DFT results

With HSE06, we obtain for a neutral Ar interstitial defect (Ar_i) in CaWO4 (calcium tungstate) (P2/c, No. 13) (24-atom cell, chemical potentials of the pure elements) a ΔEf of 5.33 eV. Calculations on NiCu2O3 (Pmmn, No. 59) with PBEsol (remark: not the ground state) yield a density of states N(E) averaged over approximately EF ± 0.4 eV of 0.484 states/eV per atom, a spin polarization P close to the Fermi level of 1.77 % and a largest single-site spin moment (m_max) of 1.378 Bohr magnetons. With optB88-vdW, we obtain for the (100) surface plane of SrS3 (strontium trisulfide) (Aea2, No. 41) (13.5 Å thick film) an ionization potential of 4.73 eV. With PBEsol, we obtain for Nb at the La position (Nb_La) in double perovskite La2MgGeO6 (1/8 substitution) a net spin magnetic moment per cell of 1.998 Bohr magnetons and a largest single-site spin moment (m_max) of 1.372 Bohr magnetons.